Calculated properties

| crystal | case | method | remark | result |
|---|---|---|---|---|
| (101) surface of α-cristobalite SiO2 with a single-silanol density of 4.9 nm⁻² | N atom (in C2H7Cl2HfN2; bonded to H, N and Hf) of the adsorbed product of the step O-HfCl3* + Me2NNH2 → O-HfCl2(NHNMe2)* + HCl (earlier: HfCl4 binds at O-H and loses Cl as HCl), coverage = 0.61/nm2 | r2SCAN+rVV10 | the product may have lower forms | bond length N-H 1.01 Å; bond length N-N 1.42 Å; bond length N-Hf 1.99 Å; height above the adsorbate-free surface's top heavy atom 2.8 Å |
| O(2×2)/Ru(0001) surface with hcp-site O at 1/4 ML coverage | N atom (bonded to H, C and Si; donating an H bond to O; one of 2 alike) of intact adsorbed SiH2(NHtBu)2, coverage = 0.57/nm2 | r2SCAN+rVV10 | at best metastable, as a reacted form is lower | bond length N-H 1.01 Å; bond length N-C 1.48 Å; bond length N-Si 1.69 Å; hydrogen-bond length from H to its acceptor (donated to O) 1.98 Å; height above the adsorbate-free surface's top heavy atom 2.2 Å |